[AM05] Hf4CN3 in I4/mmm: density of states within about 0.2 eV of the Fermi energy = 0.258 states/eV per atom
[HSEsol] AgTeO3 in P21/m: calculated lowest direct bandgap = 3.048 eV
[r2SCAN] Ni2SrSi2N in I4/mmm, +2% uniaxial strain along [100]: cell volume per atom = 14.6 A^3/atom
[PBEsol] In4Pd3Ir in P4/mmm: lowest ω_opt(Γ) (< 0 if imaginary) = 47.90 cm-1, basal-plane resistivity due to electron-phonon scattering at 300 K = 13.74 μΩ cm, phonon-limited electrical resistivity ρ_c at 300 K = 12.28 μΩ cm, EPC constant λ = 0.381, electronic mean free path ℓ at 300 K = 10.73 nm